H⁺ release from [In(C6H5O2)(H2O)5]²⁺ yielding [In(C6H4O2)(H2O)4]⁺ + H2O in water, ligand, in any protonation state: catecholate
functional: r2SCAN-D4/SMD//B3LYP-D4 with no outer waters and a literature proton hydration energy
remark: the same calculation in ωB97M-V/SMD missed its lab check; the method's mean absolute error on like measurements is 4.0 log units
pKa value at 25 °C: -3.5

loss of H⁺ from the neutral complex [PtCl(OH)3(H2O)2] to give [PtCl(OH)4(H2O)]⁻ in water
functional: r2SCAN-D4/SMD//B3LYP-D4 with no outer waters and a literature proton hydration energy
remark: the same calculation in ωB97M-V/SMD missed its lab check; the method's mean absolute error on like measurements is 4.0 log units
pKa value at 25 °C: 4.1

the aqueous equilibrium C4H14N3⁺ ⇌ C4H13N3 + H⁺, ligand, in any protonation state: diethylenetriamine
functional: ωB97M-V/C-PCM//B3LYP-D4 with no outer waters and a literature proton hydration energy
remark: the same calculation in ωB97M-V/SMD missed its lab check
pKa value at 25 °C: 9.5

acid dissociation [MnCl(H2O)5]⁺ ⇌ [MnCl(OH)(H2O)4] + H⁺ in water
functional: ωB97M-V/SMD//B3LYP-D4 with no outer waters and a literature proton hydration energy
remark: this method missed its lab check; the method's mean absolute error on like measurements is 4.1 log units; a structure keeps a stray imaginary mode
pKa value at 25 °C: 13.4
standard Gibbs free energy change for the reaction at 25 °C: 76.6 kJ/mol

loss of H⁺ from [Cu(OH)3(H2O)]⁻ to give [Cu(OH)4]²⁻ in aqueous solution
functional: ωB97M-V/SMD//B3LYP-D4 with no outer waters and a literature proton hydration energy
remark: this method missed its lab check; the method's mean absolute error on like measurements is 4.1 log units
pKa value at 25 °C: 15.3
standard Gibbs free energy change for the reaction at 25 °C: 87.3 kJ/mol

deprotonation of aqueous [Y(NH3)(H2O)7]³⁺ to give [Y(NH3)(OH)(H2O)6]²⁺ and H⁺
functional: LC-ωPBE-D3(BJ)/SMD//B3LYP-D4 with no outer waters and a literature proton hydration energy
remark: the same calculation in ωB97M-V/SMD missed its lab check; the method's mean absolute error on like measurements is 4.1 log units
pKa value at 25 °C: 10.4

the aqueous equilibrium [WF5(OH)] ⇌ [WOF5]⁻ + H⁺
functional: r2SCAN-D4/SMD//B3LYP-D4 with no outer waters and a literature proton hydration energy
remark: the same calculation in ωB97M-V/SMD missed its lab check; the method's mean absolute error on like measurements is 4.0 log units
pKa value at 25 °C: -15.3

loss of H⁺ from [Fe(C6H5O2)(H2O)4]²⁺ to form [Fe(C6H4O2)(H2O)4]⁺ in aqueous solution, ligand, in any protonation state: catecholate
functional: PBE0-D3(BJ)/SMD//B3LYP-D4 with 12 explicit outer waters
remark: the same calculation in ωB97M-V/SMD missed its lab check; the method's mean absolute error on like measurements is 2.2 log units; a ligand is largely a radical, so the oxidation state is only formal
pKa value at 25 °C: -4.5

addition of H2O to [AsO2(HO2)2]⁻ with loss of H⁺ to form [AsO2(HO2)2(OH)]²⁻ in aqueous media, ligand, in any protonation state: peroxide
functional: ωB97M-V/SMD//B3LYP-D4 with 12 explicit outer waters plus a DLPNO-CCSD(T) correction found without them
remark: the same calculation in ωB97M-V/SMD missed its lab check; the method's mean absolute error on like measurements is 1.9 log units; a structure keeps a stray imaginary mode
pKa value at 25 °C: 13.2

dissociation of aqueous [CuF2(H2O)4] into [CuF2(OH)(H2O)2]⁻, H⁺ and H2O
functional: ωB97M-V/SMD//B3LYP-D4 with 12 explicit outer waters
remark: this method missed its lab check; the method's mean absolute error on like measurements is 1.6 log units; a structure keeps a stray imaginary mode
pKa value at 25 °C: 7.7
standard Gibbs free energy change for the reaction at 25 °C: 43.7 kJ/mol

addition of H2O to [SbF2(OH)2]⁻ with loss of H⁺ to form [SbF2(OH)3]²⁻ in aqueous media
functional: ωB97M-V/SMD//B3LYP-D4 with 12 explicit outer waters
remark: this method missed its lab check; the method's mean absolute error on like measurements is 1.6 log units; a species often fell apart among outer waters
pKa value at 25 °C: 11.9
standard Gibbs free energy change for the reaction at 25 °C: 67.9 kJ/mol

deprotonation of aqueous [Co(NH3)5(H2O)]³⁺ to give [Co(NH3)5(OH)]²⁺ and H⁺
functional: ωB97M-V/SMD//B3LYP-D4 with 12 explicit outer waters
remark: this method missed its lab check; the method's mean absolute error on like measurements is 1.6 log units
pKa value at 25 °C: 3.9
standard Gibbs free energy change for the reaction at 25 °C: 22.5 kJ/mol

the aqueous equilibrium C4H8NO4⁺ ⇌ C4H7NO4 + H⁺, ligand, in any protonation state: iminodiacetate
functional: r2SCAN-D4/SMD//B3LYP-D4 with no outer waters and a literature proton hydration energy
remark: the same calculation in ωB97M-V/SMD missed its lab check; the method's mean absolute error on like measurements is 3.4 log units
pKa value at 25 °C: 0.9

loss of H⁺ from [BF(OH)3]⁻ to give [BOF(OH)2]²⁻ in aqueous solution
functional: r2SCAN-D4/SMD//B3LYP-D4 with no outer waters and a literature proton hydration energy
remark: the same calculation in ωB97M-V/SMD missed its lab check; the method's mean absolute error on like measurements is 4.0 log units
pKa value at 25 °C: 30.6

protolysis of C7H5O3⁻ in water (C7H5O3⁻ ⇌ C7H4O3²⁻ + H⁺), ligand, in any protonation state: salicylate
functional: LC-ωPBE-D3(BJ)/SMD//B3LYP-D4 with no outer waters and a literature proton hydration energy
remark: the same calculation in ωB97M-V/SMD missed its lab check; the method's mean absolute error on like measurements is 3.8 log units
pKa value at 25 °C: 22.8

the aqueous equilibrium [TeOF(OH)4]⁻ ⇌ [TeO2F(OH)3]²⁻ + H⁺
functional: PBE0-D3(BJ)/SMD//B3LYP-D4 with no outer waters and a literature proton hydration energy
remark: the same calculation in ωB97M-V/SMD missed its lab check; the method's mean absolute error on like measurements is 4.1 log units
pKa value at 25 °C: 15.7

the aqueous equilibrium [Ga(CH3N5)(OH)(H2O)4]²⁺ ⇌ [Ga(CH3N5)(OH)2(H2O)3]⁺ + H⁺, ligand, in any protonation state: 5-aminotetrazolate
functional: ωB97M-V/SMD//B3LYP-D4 with 12 explicit outer waters
remark: this method missed its lab check; the method's mean absolute error on like measurements is 1.6 log units
pKa value at 25 °C: 4.9
standard Gibbs free energy change for the reaction at 25 °C: 28.2 kJ/mol

the aqueous equilibrium [PtCl2(H2O)2] ⇌ [PtCl2(OH)(H2O)]⁻ + H⁺
functional: PBE0-D3(BJ)/SMD//B3LYP-D4 with no outer waters and a literature proton hydration energy
remark: the same calculation in ωB97M-V/SMD missed its lab check; the method's mean absolute error on like measurements is 4.1 log units
pKa value at 25 °C: 5.7

the aqueous equilibrium C9H8NO⁺ ⇌ C9H7NO + H⁺, ligand, in any protonation state: 8-hydroxyquinolinate
functional: ωB97M-V/C-PCM//B3LYP-D4 with no outer waters and a literature proton hydration energy
remark: the same calculation in ωB97M-V/SMD missed its lab check
pKa value at 25 °C: -0.3

the aqueous equilibrium C6H9N3O2 ⇌ C6H8N3O2⁻ + H⁺, ligand, in any protonation state: L-histidinate
functional: ωB97M-V/SMD//B3LYP-D4 with 12 explicit outer waters
remark: the method's mean absolute error on like measurements is 1.1 log units
pKa value at 25 °C: 9.9
standard Gibbs free energy change for the reaction at 25 °C: 56.5 kJ/mol

acid dissociation [Cu(C2H8N2)(H2O)]⁺ ⇌ [Cu(C2H8N2)(OH)] + H⁺ in water, ligand, in any protonation state: ethylenediamine
functional: ωB97M-V/C-PCM//B3LYP-D4 with no outer waters and a literature proton hydration energy
remark: the same calculation in ωB97M-V/SMD missed its lab check
pKa value at 25 °C: 12.0

loss of H⁺ from the neutral complex [Cu(C5H7O2)(H2O)] to give [Cu(C5H7O2)(OH)]⁻ in water, ligand, in any protonation state: acetylacetonate
functional: ωB97M-V/C-PCM//B3LYP-D4 with no outer waters and a literature proton hydration energy
remark: the same calculation in ωB97M-V/SMD missed its lab check
pKa value at 25 °C: 13.2

H⁺ release from [Ru(C2HO4)(H2O)5]²⁺ yielding [Ru(C2O4)(H2O)4]⁺ + H2O in water, ligand, in any protonation state: oxalate
functional: ωB97M-V/SMD//B3LYP-D4 with 12 explicit outer waters
remark: this method missed its lab check; the method's mean absolute error on like measurements is 1.6 log units; a structure keeps a stray imaginary mode
pKa value at 25 °C: -2.3
standard Gibbs free energy change for the reaction at 25 °C: -13.2 kJ/mol

aqueous equilibrium HCl ⇌ Cl⁻ + H⁺
functional: ωB97M-V/SMD//B3LYP-D4 with 12 explicit outer waters
remark: the method's mean absolute error on like measurements is 1.1 log units; a species often fell apart among outer waters
pKa value at 25 °C: -7.3
standard Gibbs free energy change for the reaction at 25 °C: -41.5 kJ/mol